Simulation summary

DFT-r2SCAN predicts that RhPd2Sn (P4/mmm) has a cell volume per atom of 15.7 Å³ per atom.